Computed values

[r2SCAN] LuAlO3 in Pnma: electronic permittivity by r2SCAN = 3.83
[r2SCAN] ThHfBr2Cl6 in C2: electronic permittivity by r2SCAN = 3.58